{"formula": "W12MoNb2Ta", "sg": "Fmmm", "xc": "r2SCAN meta-GGA", "density of states within about 0.4 eV of the Fermi level [states/eV per atom]": 0.400}
{"formula": "NbSTe", "sg": "Cm", "case": "pressure: 6 GPa", "xc": "SOGGA", "remark": "doubtful: the average over energy may be far from the value at the Fermi level itself, and can even change the other way", "density of states within about 0.4 eV of the Fermi level [states/eV per atom]": 0.697}